Calculated properties

With DFT (r2SCAN), we obtain for Nb$_{2}$MoRu$_{5}$B$_{2}$ (P4/mbm, no. 127) a lightness (L*) of 81, an a* (CIELAB colour) of -1, a b* (CIELAB color) of -2 and a C* value in CIELAB color space of 2.
With DFT (r2SCAN), we obtain for Y$_{2}$Au$_{4}$In$_{3}$ (P$\bar{3}$m1, no. 164) a lightness (L*) of 88, an a* (CIELAB colour) of -1, a b* (CIELAB color) of 8 and a C* value in CIELAB color space of 8.